Simulation summary

Within r2SCAN, Ca$_4$SnTe$_5$ (I4/mmm, #139) (at 6 gigapascals) is found to have an a of 4.347 Å, a cell parameter along the c axis of 30.82 Å, a crystallographic density D$_x$ of 5.231 g cm⁻³, a mean nearest-neighbour distance of 3.072 Å, a shortest Te–neighbor distance in the first coordination shell of 3.070 Å and a d$_{max}$ from Te to its first coordination shell of 3.092 Å.
Within r2SCAN, GaH$_3$ (R$\bar{3}$c, #167) (at 10 gigapascals) is found to have a V/N of 7.2 Å³ per atom.
Ta$_3$RhFe$_2$Al$_3$ (P$\bar{6}$2m, #189) was studied in PBEsol (remark: doubtful: the average over energy may be far from the value at the Fermi level itself, and can even change the other way), where its average DOS within approximately ±0.2 eV of the Fermi level equals 0.660 states/eV per atom.
TlInF$_6$ (R$\bar{3}$, #148) (at the lattice parameters of TlGaF$_6$) was studied in r2SCAN, where its CBM effective mass equals 0.51 m_e.
AgInOS (P21/c) was studied in r2SCAN (remark: doubtful), where its V/N equals 19.6 Å³ per atom.
Within BLYP, Ti$_4$B$_3$C (Pm$\bar{3}$m, #221) is found to have an average DOS within approximately ±0.2 eV of the Fermi level of 0.522 states/eV per atom.
Within PET-OMat-S (machine-learned potential), ordered Ta$_{0.75}$Nb$_{0.25}$N (Imm2, #44) (biaxial ε$_∥$ = +0.5%, (010) plane) is found to have an energy relative to the unstrained structure of 1.360 meV per atom and a mean biaxial stress (tension positive) of 3.841 GPa.
Within PET-OMat-S (machine-learned potential), Ca$_3$Mg (Cmcm, #63) (-0.75% strain applied along the [001] axis) is found to have an energy relative to the unstrained structure of 0.099 meV per atom and a tension-positive uniaxial stress of -0.116 GPa.
Within PBEsol, CsPO$_2$ (P3$_1$21, #152) is found to have a c$_{13}$ of 5.07 GPa, a c$_{33}$ of 34.87 GPa, a c$_{44}$ of 7.43 GPa, a Poisson's ratio ν$_H$ in the Hill approximation of 0.244, a v$_L$ (polycrystal) of 2.672 km s⁻¹ and a v$_t$ (polycrystal) of 1.555 km s⁻¹.
MoRh$_5$ (Cmmm, #65) was studied in PBEsol+DMFT, where its largest screened d-shell local moment in the paramagnetic phase equals 0.078 Bohr magnetons, its largest unscreened (instantaneous) d-shell local moment equals 1.777 Bohr magnetons and its quasiparticle mass enhancement factor m*/m$_b$ equals 1.177.
K$_2$BaCd$_2$Se$_4$ (C2/m, #12) was studied in PBEsol, where its arithmetic mean of the Voigt and Reuss shear moduli equals 8.94 GPa, its Hill-averaged Young's modulus equals 22.87 GPa, its Poisson's ratio ν$_H$ in the Hill approximation equals 0.279, its v$_L$ (polycrystal) equals 2.585 km s⁻¹ and its v$_t$ (polycrystal) equals 1.431 km s⁻¹.
CdCrRh2 (P4/mmm) was studied in HSE06 (remark: doubtful: a missing or small moment may come from starting with too little spin, or none), where its V/N equals 14.2 Å³ per atom.
Within r2SCAN, Cu$_4$CdHgBr$_8$ (Amm2, #38) is found to have a CBM effective mass of 0.24 m_e.
Mo5Pd (Cmmm) was studied in PBEsol, where its ΔH$_f$ equals 0.12 eV per atom.
Within r2SCAN, Ge$_6$Se$_5$Te (C2/m, #12) is found to have a shortest Ge–neighbor distance in the first coordination shell of 2.557 Å.
zinc-blende BeS (F-43m) (-1% biaxial strain in the (001) plane) was studied in TPSS, where its directional harmonic mean hole mass ⟨1/m$_h$*⟩⁻¹ equals 0.493 m_e.
Pd$_7$Cd (Fm$\bar{3}$m, #225) (biaxial ε$_∥$ = -1.2%, (110) plane) was studied in r2SCAN, where its crystallographic density D$_x$ equals 11.71 g cm⁻³, its mean nearest-neighbour distance equals 2.756 Å, its shortest Cd–neighbor distance in the first coordination shell equals 2.756 Å, its d$_{max}$ from Cd to its first coordination shell equals 2.829 Å and its lattice strain Δd/d$_0$ of the (110) planes equals 1.411 %.
Within SevenNet-l3i5 (machine-learned potential), Fe6SnSi (R-3m) is found to have a ΔH$_f$ of -0.16 eV per atom.
eta-AuSn$_4$ (Ccce, #68) (uniaxial ε_[010] = +3%, ε$_⊥$ = 0) was studied in r2SCAN (remark: doubtful), where its energy relative to the unstrained structure equals 5.813 meV per atom.
Gd3Sn7 (Cmmm) was studied in r2SCAN, where its calculated bandgap energy equals 0.00 eV.
CuGe$_2$O$_5$ (P$\bar{1}$, #2) (at the lattice parameters of CdGe$_2$O$_5$) was studied in AK13, where its CBM effective mass equals 1.60 m_e.
In$_2$PbCl$_2$Br$_2$ (C2/m, #12) (under biaxial strain of +2.4% in the (001) plane, other dimensions fixed) was studied in HSE06, where its calculated bandgap energy equals 2.45 eV.
In the lab, CdSnAs2 (I-42d) shows a formation enthalpy of -60.7 kJ/mol. chalcopyrite CdSnAs$_2$ was studied in AM05, where its ΔH$_f$ equals -0.11 eV per atom.
Cu$_2$HgSnSe$_2$S$_2$ (Fmm2, #42) (biaxial ε$_∥$ = -1.6%, (001) plane) was studied in PBEsol, where its V/N equals 22.3 Å³ per atom.
Within SevenNet-0 (machine-learned potential), Ba$_3$HfZr$_2$As$_6$ (C2/m, #12) is found to have a V/N of 27.5 Å³ per atom.
Ag$_2$ZnSiSe$_2$Te$_2$ (C2, #5) (+2% strain applied along the [100] axis) was studied in PBEsol (remark: doubtful: the gap is so narrow that the bands may be inverted), where its CBM effective mass equals 0.06 m_e.
C12H16Cl2AuN4O2 (P-1, triclinic) (-0.8% equibiaxial strain in (001)) was studied in optB88-vdW (remark: doubtful: the average over energy may be far from the value at the Fermi level itself, and can even change the other way), where its average DOS within approximately ±0.4 eV of the Fermi level equals 0.074 states/eV per atom.
Within HSE06, Mg$_2$SnZnSe$_4$ (C2/m, #12) is found to have a calculated bandgap energy of 0.47 eV.
Within PET-MAD-S 1.6 (machine-learned potential), Sn$_5$SSe$_8$Te (P3m1, #156) (remark: doubtful: it includes the strain energy of another functional's geometry) is found to have a ΔH$_f$ of -0.38 eV per atom.
Within rev-vdW-DF2, Zr$_2$SnTiTe$_8$ (C2/m, #12) (biaxial ε$_∥$ = +1.5%, (001) plane) is found to have a calculated bandgap energy of 0.00 eV.
Within HSE06+D3(BJ), ordered Hf$_{0.2}$Ti$_{0.8}$Te$_2$ (P$\bar{3}$m1, #164) is found to have a calculated bandgap energy of 0.00 eV.
AgCuSe (P6$_3$/mmc, #194) was studied in TASK, where its calculated bandgap energy equals 0.00 eV.